Within r²SCAN with semicore states, a Ga atom (bonded to 4 O at 1.81 to 1.92 Å) in a-InGaZnO4 (no defects, quench #5) (remark: such values missed their lab check; a learned potential made the glass) is found to have a NQCC C_Q for Ga-71 of 23.0 MHz.